DFT results

| Crystal | Symmetry | System | Method | Long-wavelength refractive index (HSE06-IPA) | Long-wavelength birefringence in the independent-particle approximation with HSE06 bands | expt. |
|---|---|---|---|---|---|---|
| thallium bismuth fluoride (Tl$_3$BiF$_6$) | P2$_1$/c | wavelength: 193 | HSE06 with independent particles, at long wavelengths | 1.81 | 0.021 | - |
| wulfenite (PbMoO4) | I41/a | wavelength: 589 | HSE06 with independent particles, at long wavelengths | 2.21 | 0.070 | refractive index 2.4 (wulfenite, at 589 nm, single value listed), size of the birefringence 0.122 (wulfenite, at 589 nm) |
| karrooite (MgTi$_2$O$_5$) | Cmcm | wavelength: 193 | HSE06 with independent particles, at long wavelengths | 2.03 | 0.093 | refractive index 2.19 (at 589 nm, middle principal value) |
| TaON | Pbca | wavelength: 193 | HSE06 with independent particles, at long wavelengths | 2.49 | 0.099 | - |
| Be$_2$Ge$_5$N$_8$ | P2$_1$/m | wavelength: 589 | HSE06 with independent particles, at long wavelengths | 2.12 | 0.050 | - |
| TaNbO5 | Cc | wavelength: 193 | HSE06 with independent particles, at long wavelengths | 2.18 | 0.137 | - |
| Cu$_2$AlGe$_2$Si$_2$BAs$_8$ | P$\bar{4}$ | wavelength: 193 | HSE06 with independent particles, at long wavelengths | 3.42 | 0.002 | - |